According to LDA, N-doped Pca2₁ HfO2 with N substituting on 3.12% of the anion sublattice and compensating O vacancies on 1.56% of O sites (single-domain (111)-oriented film, -2% biaxial strain, Hf32O61N2 supercell, axis 1 along the long axis, axis 3 along the polarization referenced to fluorite) (remark: not checked against measurements) has an elastic constant C11 of 462 GPa, an elastic constant C22 of 427 GPa, an elastic constant C33 of 421 GPa, an elastic constant C23 of 155 GPa, an elastic constant C13 of 159 GPa and an elastic constant C12 of 200 GPa.